PBEsol on HSE06 geometries run on monoclinic HfO₂ in P2₁/c, W-Sc pair (W_Hf–Sc_Hf), charge -1, spin 1, about C1 symmetry, nucleus: Hf with 7 O at 2.04 to 2.25 Å, 3.42 Å from the atom with the most spin finished: net spin on the atom (in its Voronoi cell) = 0.012 electrons
harmonic transition-state theory on r²SCAN+rVV10//rev-vdW-DF2 run on reaction Co(Me-amd)2* → Co(CH3NC(CH3)NCH2)(Me-amd)* + H* on Co/Si-terminated CoSi(100) precovered with 6.4 Cl per nm², 1.56 nm² cell, Me-amd: N,N'-dimethylacetamidinate (remark: the same calculation in rev-vdW-DF2 missed its lab check on clean surfaces' barriers; the energy of spin polarization is rev-vdW-DF2's; the barrier may be far too high, as the path may not begin at the reactant's lowest pose; the surface itself rearranges; the layer rearranges into a higher form than its reference, and a lower one may exist; the barrier may be too low, as DFT didn't follow the whole path; the slab's lower magnetic state isn't used; may be too fast, as any rise to the separated fragments isn't counted; may be bound too weakly, as this method favours another spin) finished: log10 of the forward rate constant in s⁻¹ (200 °C) = 3.5, log10 of the forward rate constant in s⁻¹ (300 °C) = 5.2, log10 of the forward rate constant in s⁻¹ (400 °C) = 6.4
r2SCAN run on amorphous oxide of In and Zn in the atomic ratio 1:3, Zn atom (bonded to 4 O; 3.76 Å from the defect) at interstitial H (charge +1; as a hydroxyl; nearest metals Zn at 2.2 Å, Zn at 2.3 Å, Zn at 2.5 Å, Zn at 2.7 Å and Zn at 2.7 Å) (remark: not checked against measurements; a learned potential made the glass; without the cell's charged background, about 0.2 eV higher per unit of positive charge; with the core hole its sign may differ) finished: initial-state Zn 1s binding-energy shift (relative to its element's mean in the defect-free film) = 0.11 eV, initial-state Zn 1s binding-energy shift (relative to the same atom without the defect) = -0.10 eV
LAK on r²SCAN geometries run on amorphous oxide of In and Zn in the atomic ratio 1:5, O atom (neighbours Zn at 1.94 Å (which has 4 O), Zn at 1.99 Å (4 O), In at 2.11 Å (5 O), In at 2.30 Å (5 O); 2.43 Å from the defect) at an O vacancy holding one H (charge +1; as H on metal; the missing O was bonded to 2 In and 2 Zn; nearest metals Zn at 2.0 Å, In at 2.2 Å, Zn at 2.3 Å, In at 2.4 Å and In at 2.8 Å) (remark: such values missed their lab check; a learned potential made the glass) finished: quadrupole coupling C_Q of ¹⁷O = -1.43 MHz, field-gradient asymmetry η = 0.54
HISS run on α-Al₂O₃ in R-3c, Te-for-O substitution (Te_O), μ_tot(q = 0) = 0 μB, μ_tot(q = -1) = 1 μB (remark: one charge is never the lowest (negative U); such values missed their lab check) finished: relaxation energy (charge 0, from the geometry of charge -1) = 2.80 eV
HSE06 on r²SCAN geometries run on amorphous In-Ga oxide (In:Ga = 1:5), O atom (bonded to 4 Ga; 3.89 Å from the defect) at interstitial H (charge +1; as a hydroxyl; nearest metals Ga at 2.4 Å, Ga at 2.5 Å, Ga at 2.9 Å, In at 3.0 Å and Ga at 3.1 Å) (remark: such values missed their lab check; a learned potential made the glass; includes a lasting rearrangement of the glass) finished: quadrupole coupling C_Q of ¹⁷O = -2.36 MHz
rev-vdW-DF2//r²SCAN+rVV10 run on β-ZrF₄(-111) slab, ligand transfer F* + SOCl2 → Cl* + SOFCl, which hands Cl to a top Zr atom (originally bonded to 6 F), surface area of 1.80 nm² per cell (remark: r2SCAN+rVV10 missed its lab check on barriers; includes a rearrangement after desorption; the barrier may be largely the molecule's release from another site) finished: overall barrier (largest rise from any state to a later one, desorption included) = 1.34 eV
HSE06-D3(BJ)//r²SCAN+rVV10 with a CCSD(T) cluster correction run on diamond(100)-(2×1) with each dimer atom capped by one H, etch step (*C)2(*CH)CH + HF(g) → (*C)(*CH)CHF + *CH (HF breaking the C-C back bond), simulation cell of 1.01 nm² (remark: not checked against measurements) finished: adsorption energy before reaction (negative if bound) = -0.08 eV, reaction energy (from the separated reactants to the product) = 3.51 eV
rev-vdW-DF2 run on Pt₂(CO)₂Cl₄ sublimation to PtCCl₂O vapor (per 1/2 mol of Pt₂(CO)₂Cl₄), molecular crystal in the P42/m structure, primitive cell of 2 formula units (remark: this method missed its lab check on differences between like compounds; probably too high, as the crystal has no thermal expansion or disorder) finished: sublimation entropy at 298 K and 1 bar = 198 J/(mol K)
LAK on r²SCAN geometries run on amorphous oxide with a metal composition of In:Ga:Zn = 1:4:1, Ga atom (bonded to 4 O; to 5 O without the defect; 3.45 Å from the defect) at an O vacancy (charge +2; the missing O was bonded to 1 In, 1 Ga and 1 Zn; nearest metals Ga at 2.0 Å, Zn at 2.3 Å, In at 2.8 Å, Ga at 3.1 Å and Zn at 3.1 Å) (remark: such values missed their lab check; a learned potential made the glass; includes a lasting rearrangement of the glass) finished: quadrupole coupling C_Q of ⁷¹Ga = 20.6 MHz
r2SCAN run on Pd₂Si in P-62m, Reᵢ diffusion (remark: not checked against measurements) finished: energy of the true interstitial above the lowest form, where it takes a host atom's site = 0.11 eV
PBEsol on rescaled r²SCAN geometries run on an extra S atom in amorphous Ru50Ta50, mean over cells, without zero-point energy (remark: not checked against measurements; the chain of hops may not join up in DFT; for H in metallic glasses such barriers are mostly above the measured ones; a learned potential made the glass) finished: activation energy of permeation (per atom, from triplet S2 gas) = -0.01 eV, activation energy of diffusion = 2.29 eV
PBE0-D3(BJ)//ωB97X-D3(BJ) run on formation of RhH(CH₂CHCH₂)Br(CO)₂ from Rh(CH₂CHCH₂)(CO)₂ and HBr by gas-phase oxidative addition (remark: the same calculation in ωB97M-V missed its lab check on activation energies) finished: activation enthalpy at 298 K (from separated reactants, singlet path) = 37.2 kJ/mol
HSE06 ΔSCF run on SiO₂/4H-SiC stack with (0001) and (000-1) interfaces, C atom (bonded to 4 Si at 1.87 to 1.88 Å; 3.2 Å from the defect's centre; 3.8 Å into the 4H-SiC from the interface at the Si face (0001) of 4H-SiC) at a C vacancy (charge 0; 6.4 Å into the 4H-SiC from the interface at the Si face (0001) of 4H-SiC) in a stack (remark: atoms' shifts narrowly missed their lab check; one small model of the interface) finished: core-level C 1s binding-energy shift (relative to the mean line inside the 4H-SiC without the defect) = -0.12 eV
transition-state theory with Eckart tunneling on PW6B95-D3(BJ)//ωB97X-D3(BJ) run on protonolysis reaction RuF₅ + (CH₃)₃CNH₂ → Ru((CH₃)₃CNH)F₄ + HF in the gas phase (remark: the same calculation in ωB97M-V missed its lab check on rates; in ωB97M-V at 300 °C it's limited by collisions, so only an upper bound; needs a change of spin, so may be far slower; overstated, as the saddle lies below the reactants) finished: log10 of the rate constant in cm³ molecule⁻¹ s⁻¹ (100 °C, quartet path, high-pressure limit) = -9.5, log10 of the rate constant in cm³ molecule⁻¹ s⁻¹ (200 °C, quartet path, high-pressure limit) = -9.5, log10 of the rate constant in cm³ molecule⁻¹ s⁻¹ (300 °C, quartet path, high-pressure limit) = -9.4, log10 of the rate constant in cm³ molecule⁻¹ s⁻¹ (400 °C, quartet path, high-pressure limit) = -9.4
HSE06 ΔSCF on r²SCAN+rVV10 geometries run on bare AlN(10-10), surface Al atom (bonded to 3 N, and to Si of the adsorbate; 0.1 Å above the adsorbate-free surface's top heavy atom) beside the adsorbed product of the step Si2Cl6 → SiCl3* + SiCl3* (SiCl3 = trichlorosilyl), coverage 1.08 per nm² (remark: its lab check passed, but had no case like this; its calibration, in a metal, may not carry over; the product may have lower forms) finished: core-level Al 2p3/2 binding energy (from the vacuum level of the adsorbate-free surface, calibrated to one measured line) = 78.74 eV
PBE0-D3(BJ)/SMD//B3LYP-D4 run on aqueous oxidation of the Ge-Si bond of Ge(OH)2-Si on an edge of a ten-atom cage cut from silicon and capped with H, as on a (100) face, with Si elsewhere (a cluster model of SiGe) by peracetic acid, extra explicit H2O: 3, etchant: 1 mol/L, reaction type: multistep oxidation (remark: this method missed its lab check) finished: Gibbs energy of the reactant complex relative to the separated reactants (25 °C) = 7.3 kJ/mol, Gibbs energy of the first transition state relative to the separated reactants (Si-O forms, 25 °C) = 91.4 kJ/mol, Gibbs energy of the intermediate relative to the separated reactants (with the bond whole, 25 °C) = 72.3 kJ/mol, Gibbs energy of the second transition state relative to the separated reactants (Ge-O forms, Ge-Si breaks and O-O breaks, 25 °C) = 77.2 kJ/mol, Gibbs energy of the product complex relative to the separated reactants (25 °C) = -408.9 kJ/mol
transition-state theory on PBEsol with r²SCAN+rVV10's prefactor run on single Co adatom at a triangular-microfacet step edge (B step) on the (111) face of Au (remark: the same calculation in r2SCAN+rVV10 missed its lab check on barriers; only a scale, as the barrier is under 3 kT) finished: rate per path of hopping on the terrace (250 °C) = 1.9e+11 s⁻¹, rate per path of hopping on the terrace (400 °C) = 3e+11 s⁻¹
r²SCAN+rVV10 run on H-covered Si(111), band of the Ge-H stretch of GeH bonded to three Si (2 modes per cell) at the reacting site before the step H* + H* → H2(g) (at two neighbouring top atoms (Ge-H and Ge-H)), 1.2 nm² cell finished: mean length of the stretching bonds = 1.542 Å, Cartesian force constant between the bond's two atoms (along the bond) = 14.9 eV/Å²
HSE06 run on wurtzite GaN in P6₃mc, Cd-Ca pair (Cd_Ga–Ca_Ga), charge -1, spin 1/2, about Cs symmetry, nucleus: Ga with 4 N at 1.90 to 1.96 Å, 3.55 Å from the atom with the most spin, mean of 2 alike finished: quadrupole coupling eQVzz/h of ⁶⁹Ga = -12.3 MHz, field-gradient asymmetry η = 0.69, net spin on the atom (in its Voronoi cell) = -0.002 electrons, net p spin on the atom (in its PAW sphere) = -0.001 electrons
r²SCAN + transition-state theory with r²SCAN vibrations run on MoSi₂ in I4/mmm, missing Mo atom (V_Mo) (remark: this method missed its lab check on diffusion in compounds; a lower path may exist; uses lower magnetic states in which it wasn't relaxed) finished: log10 of the defect's own diffusion coefficient in cm²/s at 300 °C (in the basal plane) = -50.7
r2SCAN run on Ar grain-boundary diffusion in fcc Rh along the Σ5 (210)[001] symmetric tilt boundary (remark: this method missed its lab check) finished: energy of the substitutional Ar above the most stable state of Ar there = 0.41 eV, energy of the pair of substitutional Ar and a vacancy on Rh sites above the most stable state of Ar there = 0.00 eV, energy of the Ar interstitial or interstitialcy above the most stable state of Ar there = 1.48 eV
harmonic transition-state theory on optB88-vdW//rev-vdW-DF2 run on reaction Cu(hfac)(cod)* → Cu(cyclo[CH2CH2CHCHCH2CHCHCH])(hfac)* + H* on Al-terminated θ-CuAl2(001) precovered with 21.9 Cu per nm², 1.83 nm² cell, cod: 1,5-cyclooctadiene, hfac: hexafluoroacetylacetonate (remark: the same calculation in rev-vdW-DF2 missed its lab check on clean surfaces' barriers; the surface itself rearranges; the layer rearranges into a lower form than its reference; an adsorbed state may be short-lived; it may split as it lands; the barrier may be far too high, as the path may not begin at the reactant's lowest pose; counts from the reactant's rearranged layer; the top may be too high, as its layer is in a higher form than the reactant's; the layer is metastable; may be too fast, as any rise to the separated fragments isn't counted) finished: log10 of the forward rate constant in s⁻¹ (200 °C) = 1.2, log10 of the forward rate constant in s⁻¹ (300 °C) = 3.2, log10 of the forward rate constant in s⁻¹ (400 °C) = 4.6
r2SCAN run on cubic Y2O3 in Ia-3, Hf migration by the interstitial mechanism, path: the lowest for long-range travel, charge +2 (remark: not checked against measurements) finished: lowest principal value of the saddle's elastic dipole less the ground state's orientation average (positive if it expands the crystal) = -6.7 eV, middle principal value of the saddle's elastic dipole less the ground state's orientation average (positive if it expands the crystal) = 4.2 eV, highest principal value of the saddle's elastic dipole less the ground state's orientation average (positive if it expands the crystal) = 16.4 eV
DD-RSH-CAM run on ordered Ga₀.₈₇₅Al₀.₁₂₅As in F-43m, Pt interstitial (Ptᵢ), ordered phase of the alloy (remark: a lower state may be missing; a further charge may be stable; this method missed its lab check) finished: lowest stable charge = 0.00 e
HSE06 ΔSCF on r²SCAN+rVV10 geometries run on hydroxylated anatase TiO2(001), with 4.7 terminal OH per nm², C atom (in C7H18NSi, which has no bond to the surface; bonded to 3 H and Si; C-Si 1.86 Å) of reacted trimethyl(pyrrolidino)silane (turned into C7H18NSi (with H from the slab, with no bond to the surface)), coverage 0.78 per nm² (remark: its lab check passed, but had no case like this; the real surface's full reconstruction is left out; other products may be lower) finished: core-level C 1s binding energy (from the vacuum level of the adsorbate-free surface, calibrated to one measured line) = 291.10 eV
CCSD(T)//ωB97X-D3(BJ) run on gas-phase dissociative ionization e⁻ + BMe2(acac) → BMe(acac) + CH3⁺ + 2 e⁻, acac: acetylacetonato (remark: not checked against measurements) finished: thermochemical threshold energy at 0 K = 12.07 eV
ωB97M-V/SMD//B3LYP-D4 run on the fifth transition state in the aqueous oxidation of the Si-H bond of SiH(NH2)2-H (a cluster model of hydrogen-rich nitride or polysilazane) by H2O2, 3 further explicit waters, etchant at 1 mol/L, multistep oxidation; at this point: H-O forms, Si-H breaks and O-O breaks (remark: probably too high, as this functional overestimates saddles with a long O-O bond) finished: Si-H Wiberg bond order (bond to the leaving group) = 0.54, intrinsic atomic orbital charge on the central Si = 1.36 e, intrinsic atomic orbital charge on the leaving H = -0.17 e
harmonic transition-state theory on RPBE//rev-vdW-DF2 run on cleavage of adsorbed RuCl₄ to adsorbed RuCl₃ plus adsorbed Cl on Ru/Si-terminated CsCl-type RuSi(110) precovered to 7.2 CH₃ per nm², in-plane cell area 0.97 nm² (remark: the saddle has no imaginary mode on a rigid slab; the surface itself rearranges; the layer rearranges into a higher form than its reference, and a lower one may exist; may be too fast, as any rise to the separated fragments isn't counted) finished: log10 of the reaction probability per collision from the gas (300 °C, if the layer doesn't block it) = -26.3
r²SCAN with HSE06 band edges run on MgZnO2 in Pmc21, Er on Zn's site, an ordered alloy, with the pure elements as reservoirs (remark: the guest's 4f shell is frozen; not checked against measurements) finished: formation energy with Fermi level in mid gap = -4.64 eV, most stable charge with Fermi level in mid gap = 1 e
LAK on r²SCAN geometries run on amorphous oxide with a metal composition of In:Ga:Zn = 4:2:3, In atom (neighbours O at 2.06, 2.10, 2.11, 2.11 and 2.28 Å; nearest metal Zn at 2.99 Å; 2.26 Å from the defect) at an O vacancy (charge +2; the missing O was bonded to 4 In; nearest metals In at 2.3 Å, In at 2.5 Å, In at 2.6 Å, Zn at 3.2 Å and In at 3.4 Å) (remark: such values missed their lab check, which had only other elements; a learned potential made the glass) finished: quadrupole coupling C_Q of ¹¹⁵In = 206 MHz, field-gradient asymmetry η = 0.18
HSE06-D3(BJ)//r²SCAN+rVV10 run on amorphous Si₃N₄ surface bearing 4.3 fluorine atoms and 4.3 NH groups per square nanometer, etch step (*N)3SiF + HF(g) + NH3(g) → (*N)2SiF2 + *NH + NH3(g) (HF breaking the Si-N back bond, with NH3 as the proton's relay), site: Si, initial bonds: F 1.58 Å, N 1.73 Å, N 1.77 Å, N 1.80 Å, bond broken: 1.80 Å, cell area: 1.16 nm² (remark: r2SCAN+rVV10 missed its lab check on barriers; a barrierless path may exist; a higher saddle may lie on the way; a lower path may exist; its edge-sharing tetrahedra may be unusually reactive; one patch of a glass that a learned potential made; one site of one small amorphous model; the saddle covers only a later part of the step; the surface is metastable, as it has a lower form) finished: activation barrier (from the start of the path) = 2.79 eV, transition-state energy (relative to the separated reactants) = 0.94 eV